According to HSE06 hybrid DFT, a Ba dopant on a Hf site adjacent to a Ba dopant on a Hf site in monoclinic HfO2 (No. 14) (charge -1, spin 1/2, about C1 symmetry, nucleus: Hf with 8 O at 2.12 to 2.32 Å, 2.32 Å from the atom with the most spin) (remark: this charge is never the stable one; the isotropic part lacks core polarization) has a ¹⁷⁷Hf HFC principal value Aii (lowest in magnitude) of -14.6 MHz, an intermediate-magnitude principal value of the ¹⁷⁷Hf hyperfine tensor of -15.3 MHz and a largest-magnitude principal value of the ¹⁷⁷Hf hyperfine tensor of -17.1 MHz.

According to HSE06 hybrid DFT, Ga on Hf's site next to W on Hf's site in HfZrO4 (Pc) (polar orthorhombic phase, Hf and Zr in alternate (001) planes, charge -2, spin 3/2, about C1 symmetry, nucleus: Hf with 7 O at 2.04 to 2.26 Å, 3.43 Å from the atom with the most spin) (remark: hardly checked against measurements for such a metal; the isotropic part lacks core polarization) has a ¹⁷⁷Hf HFC principal value Aii (lowest in magnitude) of 4.07 MHz, an intermediate-magnitude principal value of the ¹⁷⁷Hf hyperfine tensor of 4.34 MHz and a largest-magnitude principal value of the ¹⁷⁷Hf hyperfine tensor of 4.78 MHz.